Within HSE06, Gd_In in zinc-blende indium(III) antimonide (6.25% Gd substitution) is found to have a calculated widest gap in the density of states around EF of 0.682 eV, a calculated energy separation between the highest filled and lowest empty states of 0.682 eV, a net spin magnetization integrated over the cell of 7 Bohr magnetons and a max. atomic spin moment ms of 6.938 Bohr magnetons. Experimentally, undoped InSb (zincblende, F-43m) has a band gap of 0.18 eV (298 K).
Within r²SCAN, Ta2Nb2Mn in I4/mmm is found to have an a-axis lattice constant of 3.173 angstrom, a c-axis lattice parameter of 16.32 angstrom, a ρ of 12.18 g/cc, a mean distance to the closest neighbouring atom of 2.731 angstrom and a minimum interatomic distance of 2.693 angstrom.
Within LDA, ZnMg₅ in P4/mmm is found to have an electronic density of states near the Fermi level (within about 0.4 eV) of 0.403 states/eV per atom.
Within TM, neutral Fᵢ in LaBaNO in Pmc2₁ (32-atom supercell, elemental reference states) (remark: doubtful: it includes the strain energy of another functional's geometry) is found to have an energy of formation of -4.55 eV.
V₂OF₄ in P1̄ was studied in PBEsol+U, where its calculated widest gap in the density of states around EF equals 1.226 eV and its calculated energy separation between the highest filled and lowest empty states equals 1.226 eV.
Within HSE06, neutral V_Sr (site 2 of 2) in InSr₂NaBr₆ in R3 (simulation box of 30 atoms) is found to have a calculated widest gap in the density of states around EF of 1.874 eV and a calculated energy separation between the highest filled and lowest empty states of 1.212 eV.
Within MS-B86bl, NbPt6Sn in P4/mmm is found to have an electronic density of states near the Fermi level (within about 0.4 eV) of 0.602 states/eV per atom.
The (0001) surface of Mn3C2 in R-3c (8.8 Å film) was studied in r²SCAN, where its total magnetic moment per atom equals 1.50 μB/atom.
Pb₄SrSe₅ in Immm was studied in LDA (remark: doubtful: it includes the strain energy of another functional's geometry), where its E_form equals -0.91 eV per atom.
Te_As in B₄PAsSb₂ in Pmm2 (1/8 substitution) was studied in LDA, where its calculated energy separation between the highest filled and lowest empty states equals 0.000 eV.
Within PBEsol, a neutral O vacancy (next to 1 Fe) in Ba3FeO4 in R-3c (32-atom cell) is found to have a net spin magnetization integrated over the cell of 14 Bohr magnetons and a max. atomic spin moment ms of 2.986 Bohr magnetons.
Neutral V_Ir (8-fold site) in Al₄NiIr₂Ru in P4mm (simulation box of 32 atoms) was studied in optB88-vdW, where its electronic density of states near the Fermi level (within about 0.4 eV) equals 0.310 states/eV per atom.